According to r²SCAN+rVV10, Rb2KBiBr6 (P21/c) has an electron DOS effective mass of 1.8 mₑ, an effective conduction band density of states (300 K) of 6.1e+19 cm⁻³, an energy separation between the two lowest conduction bands of 0.00 eV, a hole mass of 6.5 mₑ, a density-of-states mass md* for holes of 6.5 mₑ and an effective DOS Nv (T = 300 K) of 4.1e+20 cm⁻³. According to DFT-r2SCAN, beta-lithium orthotantalate has an electron DOS effective mass of 2.7 mₑ, an effective conduction band density of states (300 K) of 1.1e+20 cm⁻³, an energy separation between the two lowest conduction bands of 0.00 eV, a hole mass of 4.5 mₑ, a density-of-states mass md* for holes of 9.0 mₑ and an effective DOS Nv (T = 300 K) of 6.8e+20 cm⁻³. According to DFT-r2SCAN, Ca6AlN5 (P63/mcm) has an electron DOS effective mass of 0.39 mₑ, an effective conduction band density of states (300 K) of 6.2e+18 cm⁻³, an energy separation between the two lowest conduction bands of 1.31 eV, a hole mass of 2.4 mₑ, a density-of-states mass md* for holes of 3.7 mₑ and an effective DOS Nv (T = 300 K) of 1.8e+20 cm⁻³. At the DFT-r2SCAN level, Sr2BiVO6 (Cmc21) shows an electron DOS effective mass of 21 mₑ, an effective conduction band density of states (300 K) of 2.5e+21 cm⁻³, an energy separation between the two lowest conduction bands of 0.00 eV, a hole mass of 4.7 mₑ, a density-of-states mass md* for holes of 7.6 mₑ and an effective DOS Nv (T = 300 K) of 5.3e+20 cm⁻³.